Computed values

F_O in amorphous In-Zn oxide (In:Zn = 1:3), mean over sites | HSE06 (relaxed in HSE06) (remark: a learned potential made the glass; not checked against measurements; the sites that gave a value needn't be typical; some of the neutral vacancies are shallow in r2SCAN, and may ionise in a larger cell) | Fermi level, counted upwards from the conduction band minimum, at which the ion takes two electrons and parts into a neutral O vacancy and a distant ion (charge +1) 0.83 eV
F on O's site in amorphous In-Ga-Zn oxide (In:Ga:Zn = 1:3:2), at an O site originally bonded to Ga at 1.87 Å, Ga at 1.87 Å, Ga at 1.88 Å | DD-PBE0 (remark: a learned potential made the glass; not checked against measurements; one site in one model) | Fermi level, counted upwards from the conduction band minimum, at which the ion takes two electrons and parts into a neutral O vacancy and a distant ion (charge +1) -0.03 eV
fluorine-on-oxygen substitutional defect in InGaZnO4 (amorphous, 3 K/ps cooling), at an O site originally bonded to Ga at 1.90 Å, Zn at 1.92 Å, Zn at 2.01 Å, In at 2.30 Å | HSE06 (relaxed in HSE06) (remark: a learned potential made the glass; not checked against measurements; one site in one model; includes a lasting rearrangement of the glass) | Fermi level, counted upwards from the conduction band minimum, at which the ion takes two electrons and parts into a neutral O vacancy and a distant ion (charge +1) 0.52 eV
F_O in amorphous In-Ga oxide (In:Ga = 1:1), at an O site originally bonded to Ga at 1.85 Å, Ga at 1.88 Å, Ga at 2.04 Å | HSE06 (relaxed in HSE06) (remark: a learned potential made the glass; not checked against measurements; one site in one model; includes a lasting rearrangement of the glass) | Fermi level, counted upwards from the conduction band minimum, at which the ion takes two electrons and parts into a neutral O vacancy and a distant ion (charge +1) 0.89 eV
Cl_O in amorphous Ga-Zn oxide (Ga:Zn = 5:1), at an O site originally bonded to Ga at 1.81 Å, Ga at 1.92 Å, Zn at 2.02 Å | HSE06 (relaxed in HSE06) (remark: a learned potential made the glass; not checked against measurements; one site in one model) | Fermi level, counted upwards from the conduction band minimum, at which the ion takes two electrons and parts into a neutral O vacancy and a distant ion (charge +1) -0.18 eV
F_O in amorphous In-Ga oxide (In:Ga = 2:1), at an O site originally bonded to In at 2.08 Å, In at 2.14 Å, In at 2.15 Å, In at 2.40 Å | HISS (remark: a learned potential made the glass; not checked against measurements; one site in one model) | Fermi level, counted upwards from the conduction band minimum, at which the ion takes two electrons and parts into a neutral O vacancy and a distant ion (charge +1) 0.72 eV
F_O in amorphous Ga-Zn oxide (Ga:Zn = 1:5), mean over 5 sites with 4 Zn around the replaced O | HSE06 hybrid DFT (remark: a learned potential made the glass; not checked against measurements) | Fermi level, counted upwards from the conduction band minimum, at which the ion takes two electrons and parts into a neutral O vacancy and a distant ion (charge +1) 0.10 eV
Cl occupying the oxygen site in amorphous 4:2:3 In-Ga-Zn oxide, at an O site originally bonded to Zn at 2.08 Å, In at 2.11 Å, In at 2.18 Å, In at 2.21 Å | r2SCAN meta-GGA (remark: a learned potential made the glass; not checked against measurements; one site in one model) | Fermi level, counted upwards from the conduction band minimum, at which the ion takes two electrons and parts into a neutral O vacancy and a distant ion (charge +1) 0.71 eV